One impact of a neutral 15 eV Ar atom on reconstructed F-terminated amorphous Al<sub>2</sub>O<sub>3</sub> (incident along the normal, aimed at a point 0.1 Å from the middle of the widest gap between the top atoms, on a line that passes 0.39 Å from Al 1.4 Å below the top and 1.55 Å from O 0.9 Å below the top, slab at 0 K, depths below the host's highest atom, negative above it) was studied in r2SCAN molecular dynamics (remark: one trajectory, not a mean; a learned potential made the glass), where its substrate kinetic energy E<sub>k</sub> at 71.8 fs equals 5.41 eV, its substrate kinetic energy E<sub>k</sub> at 92.3 fs equals 4.75 eV, its substrate kinetic energy E<sub>k</sub> at 114.8 fs equals 5.62 eV, its substrate kinetic energy E<sub>k</sub> at 154.9 fs equals 5.29 eV and its substrate kinetic energy E<sub>k</sub> at 196.8 fs equals 5.03 eV. a substrate-free (0001) slab of 6 cation planes cut from hexagonal La<sub>2</sub>O<sub>3</sub> (space group P-3m1) (indexed on a 3.9 × 3.9 × 6.1 Å cell, 2×2 cell, bare, doped with 1 Lu for La per 53 Å² cell, dopants in the middle layers) was studied in r2SCAN+rVV10 (remark: not checked against measurements), where its average ECN of Lu equals 4.9, its ⟨d<sub>bond</sub>⟩ of Lu equals 2.240 angstrom, its average Bader effective charge of Lu equals 2.09 e and its average bond vector change in regions remote from the dopants equals 0.04 angstrom. Within r2SCAN+rVV10//rev-vdW-DF2, SiH(CH3)3 adsorbed on Mo(110) precovered with 10.7 Si per nm² (1.12 nm² cell) (remark: the same calculation in rev-vdW-DF2 missed its lab check on clean surfaces) is found to have a chemisorption or physisorption energy (negative if bound) of -0.48 eV. Within transition-state theory on rev-vdW-DF2, a single phosphorus adatom on the clean (001) face of tetragonal W<sub>2</sub>N isostructural with β-Mo<sub>2</sub>N (remark: the same calculation in r2SCAN+rVV10 missed its lab check on barriers; the surface is metastable, as it has a lower form) is found to have an adatom hop rate per path along the second-easiest diffusion direction at 25 °C of 2.6e-25 s⁻¹, an adatom hop rate per path along the second-easiest diffusion direction at 100 °C of 8.2e-18 s⁻¹, an adatom hop rate per path along the second-easiest diffusion direction at 250 °C of 2.9e-09 s⁻¹ and an adatom hop rate per path along the second-easiest diffusion direction at 400 °C of 0.00016 s⁻¹. A C atom (bonded to 3 H and C; one of 3 alike) of intact adsorbed dicobalt hexacarbonyl tert-butylacetylene on ZrO<sub>2</sub>(-111) (monoclinic, hydroxylated, bridging OH at 4.5 nm⁻²) (coverage 0.75 per nm²) was studied in r2SCAN ΔSCF on r2SCAN+rVV10 geometries (remark: not checked against measurements; at best metastable, as a reacted form is lower), where its initial-state part of the C 1s shift (relative to C bonded to 3 H and C in gaseous CCTBA) equals 0.04 eV. Within r2SCAN with half a core hole, an O atom (neighbours Ga at 1.87 Å (which has 4 O), Zn at 1.89 Å (4 O), Ga at 1.90 Å (5 O)) in amorphous In-Ga-Zn oxide (In:Ga:Zn = 1:4:1) (defect-free, quenched sample 5, 1 eV broadening, energy scale calibrated to ZnO's measured peak) (remark: not checked against measurements; a learned potential made the glass) is found to have a X-ray absorption cross section at the single peak of the oxygen K edge of 1.28 Mb. Li<sub>i</sub> in zinc blende GaSb (with the pure elements as reservoirs) was studied in HSE06 (remark: an unsure finite-size correction; a lower state may be missing; not checked against measurements), where its defect formation enthalpy with the Fermi energy at midgap equals -0.31 eV, its thermodynamically stable charge state at E<sub>F</sub> = E<sub>VBM</sub> + E<sub>g</sub>/2 equals 1 e and its formation energy in the +1 charge state with the Fermi level at the valence band maximum equals -0.75 eV. An O atom (bonded to 1 Ga and 2 Zn; 3.88 Å from the defect) at interstitial H (charge -1; as a hydroxyl; nearest metals Zn at 2.4 Å, Zn at 2.4 Å, Ga at 2.5 Å, Zn at 2.9 Å and Zn at 3.1 Å) in a-Ga-Zn-O (cation ratio Ga:Zn = 1:2) was studied in r2SCAN (remark: such values missed their lab check; a learned potential made the glass; metals trap two of the electrons, and in HSE06 such forms are almost never as stable as charge +1; includes a lasting rearrangement of the glass), where its NQCC C_Q for ¹⁷O equals 4.11 MHz and its asymmetry η<sub>Q</sub> of the quadrupole coupling tensor equals 0.81. the reaction C5H6* → C5H5* + H* on the Pt(111) surface was studied in RPBE//rev-vdW-DF2, where its E<sub>TS</sub> − E<sub>IS</sub>, with the adsorbed reactant as initial state equals 0.89 eV and its E<sub>a</sub>,app (from the gas-phase reactant) equals 0.02 eV. The reaction O-H* + O-BCl2* → (O)2BCl* + HCl (later ligand exchange; following O-H* + BCl3 → O-BCl2* + HCl; the grafted B is bonded to two O of the surface) on hydroxylated m-HfO<sub>2</sub>(001) slab carrying 7.6 bridging OH groups per square nanometre (1.06 nm² cell) was studied in rev-vdW-DF2//r2SCAN+rVV10 (remark: r2SCAN+rVV10 missed its lab check on barriers; a lower path may exist; the initial surface has a lower form; the products lie above the transition state; the saddle covers only part of the step), where its activation energy equals 0.41 eV. Within PBEsol on HSE06 geometries, the B<sub>Ga</sub>–F<sub>N</sub> pair in alpha-GaN (charge +1, spin 1/2, about C1 symmetry, nucleus: Ga with 3 N at 1.91 to 1.92 Å and 1 F at 1.97 Å, 3.33 Å from the atom with the most spin) (remark: this charge is never the stable one; the isotropic part lacks core polarization) is found to have an isotropic hyperfine parameter a(⁶⁹Ga) of 124 MHz and an axial hyperfine coupling constant b of ⁶⁹Ga (with A∥ = a + 2b) of 9.01 MHz. Within RPBE on r2SCAN geometries, cadmium impurity atoms dissolved in hexagonal Pd<sub>2</sub>Si (space group P-62m) (rich limits set by the pure elements or spontaneous vacancies, ignoring other compounds) (remark: the same calculation in r2SCAN missed its lab check) is found to have an equilibrium activation energy for diffusion by the Pd vacancy mechanism, relative to its most stable site (Pd-rich limit) of 4.48 eV and an equilibrium activation energy for diffusion by the Pd vacancy mechanism, relative to its most stable site (Si-rich limit) of 1.46 eV. A Ga atom (neighbours O at 1.83, 1.84 and 1.90 Å; nearest metal Zn at 2.91 Å; 1.83 Å from the defect) with the most spin in its sphere at an O vacancy (charge +1; the missing O was bonded to 1 In and 2 Ga; nearest metals Ga at 1.8 Å, In at 2.0 Å, Ga at 2.2 Å, Zn at 3.0 Å and In at 3.2 Å) in amorphous InGaZnO_x (In/Ga/Zn molar ratio 2/3/1) was studied in LAK on r2SCAN geometries (remark: a learned potential made the glass; this form is never the stable one in HSE06), where its s-projected atomic spin population (PAW sphere) equals 0.069 electrons, its p-projected spin density integrated over the atomic PAW sphere equals 0.094 electrons and its on-site d spin population (PAW sphere) equals 0.011 electrons. The N<sub>P</sub>–P<sub>In</sub> pair in zinc blende InP (charge 0, atom: P with 3 P at 2.26 Å, part of the defect) was studied in PBEsol ΔSCF on r2SCAN geometries (remark: such values missed their lab check, which had only other elements; one k-point can split like atoms by about 0.3 eV), where its E<sub>B</sub>(P 2p) − E<sub>B</sub>(P 2p, perfect crystal) equals 1.59 eV. Within PBEsol + Kubo-Greenwood, randomly placed Sc atoms on Al sites in ScAl (space group Pm-3m) (6.1 per 100 lattice sites, or 12% of the Al sites, begun with parallel moments, atoms at rest, averaged over directions) (remark: relaxed without spin) is found to have a single-spin-channel residual resistivity ρ<sub>0</sub> (spin parallel to the initial magnetisation) of 280 uOhm cm and a residual electrical resistivity of the down-spin subband alone (initial moments taken as spin up) of 270 uOhm cm. Within RPBE//r2SCAN+rVV10, the reaction Ga(CH3)2* → GaCH3* + CH3(g) (desorption of a radical) at a surface As atom on otherwise clean InAs(110) (1.57 nm² cell) (remark: not checked against measurements; includes a rearrangement of the surface) is found to have a desorption energy (E<sub>des</sub>) of 2.30 eV.